B2 NiAl (space group Pm-3m), +4.5% shear strain between [110] and [001] | EAM (force field) (remark: without LO-TO splitting) | highest phonon wavenumber at q = 0 (without LO–TO splitting) 352 cm-1
SnMoS4 (space group Cm), ε_biax = +3% in the (100) plane | rVV10 (remark: without LO-TO splitting) | highest phonon wavenumber at q = 0 (without LO–TO splitting) 350 cm-1
CrNi (space group P4/mmm) | DFT-PBEsol (remark: without LO-TO splitting) | highest phonon wavenumber at q = 0 (without LO–TO splitting) 299 cm-1
BaAg2Br8 (space group I422), +2% uniaxial strain along [110] | SOGGA (remark: without LO-TO splitting) | highest phonon wavenumber at q = 0 (without LO–TO splitting) 215 cm-1
TaTiN2 (space group P-62m) | DFT-PBEsol (remark: without LO-TO splitting) | highest phonon wavenumber at q = 0 (without LO–TO splitting) 656 cm-1
IrSF (space group P3m1), at a pressure of 4 GPa | PBEsol+D3(BJ)-ATM+SOC (remark: without LO-TO splitting) | highest phonon wavenumber at q = 0 (without LO–TO splitting) 476 cm-1
GaAl5Sb3As3 (space group P3m1) | DFT-PBEsol (remark: without LO-TO splitting) | highest phonon wavenumber at q = 0 (without LO–TO splitting) 354 cm-1
A15 Nb3Ir, under biaxial strain of +1% in the (001) plane, other dimensions fixed | hybrid DFT (HSE06) (remark: without LO-TO splitting) | highest phonon wavenumber at q = 0 (without LO–TO splitting) 326 cm-1
Ba3SrTa2O9 (space group P-3m1), under biaxial strain of +2.4% in the (10-10) plane, other dimensions fixed | hybrid DFT (HSE06) (remark: without LO-TO splitting) | highest phonon wavenumber at q = 0 (without LO–TO splitting) 824 cm-1
1T-PdTe2 | rVV10 (remark: without LO-TO splitting) | highest phonon wavenumber at q = 0 (without LO–TO splitting) 167 cm-1
CsAcSe2 (space group P63/mmc), at the lattice parameters of CsAcS2 | DFT (LDA) (remark: without LO-TO splitting) | highest phonon wavenumber at q = 0 (without LO–TO splitting) 183 cm-1
BaNiO3 (space group P63mc), under biaxial strain of +2% in the (0001) plane, other dimensions fixed | DFT-PBEsol (remark: without LO-TO splitting) | highest phonon wavenumber at q = 0 (without LO–TO splitting) 632 cm-1
ordered In0.5Ga0.5S0.5Se0.5 (space group P63mc) | HSE06+D3 (remark: without LO-TO splitting) | highest phonon wavenumber at q = 0 (without LO–TO splitting) 317 cm-1
NaCl-type TlI, at the lattice parameters of TlAt | PET-MAD-S 1.6 (machine-learned potential) (remark: without LO-TO splitting) | highest phonon wavenumber at q = 0 (without LO–TO splitting) 41 cm-1; vs experiment: unstrained TlI (CsCl type, Pm-3m): zone-centre TO phonon 53 cm⁻¹ (infrared absorption)
Cs2ScLuS4 (space group P-3m1) | PET-MAD-S 1.6+D3(BJ) (machine-learned potential) (remark: without LO-TO splitting) | highest phonon wavenumber at q = 0 (without LO–TO splitting) 344 cm-1
BeZnGe2N4 (space group I-4) | DFT-PBEsol (remark: without LO-TO splitting) | highest phonon wavenumber at q = 0 (without LO–TO splitting) 746 cm-1